First-principles data

HSE06 + spin-orbit coupling predicts that the interface of Al0.1875Ga0.8125As with Al0.8125Ga0.1875As, strained to GaAs (001) has a barrier height for electrons going from Al0.1875Ga0.8125As to Al0.8125Ga0.1875As of 0.0670 eV, a barrier height for holes going from Al0.1875Ga0.8125As to Al0.8125Ga0.1875As of 0.366 eV, a calculated band gap Eg of Al0.1875Ga0.8125As of 1.53 eV and a calculated band gap Eg of Al0.8125Ga0.1875As of 1.97 eV.
r2SCAN with HSE06 band edges predicts that Si(111) covered by Er3Si5 (remark: this method failed a lab check: a barrier's change on adding atoms; 4f levels left out) has an electron injection barrier of 0.164 eV and a hole injection barrier of 0.955 eV.